Calculated properties

| Compound | Functional | Valence offset (film less substrate) [eV] | Conduction offset (film less substrate) [eV] |
|---|---|---|---|
| Fd-3m Ge(100) on Pa-3 RuS2(100) | r2SCAN+rVV10 with HSE06 band edges | 1.19 | 0.112 |
| NaCl(110) deposited on ZnCN₂(110) | r2SCAN+rVV10 with HSE06 band edges | -1.14 | 0.629 |